Computed values

With revTPSS, we obtain for CdS6Sn5 (space group C2/m, No. 12) a calculated lowest direct bandgap of 0.305 eV.
Calculations on BaNiZnAl2 (space group I4mm) with PBEsol yield an E_f of -0.2 eV atom⁻¹.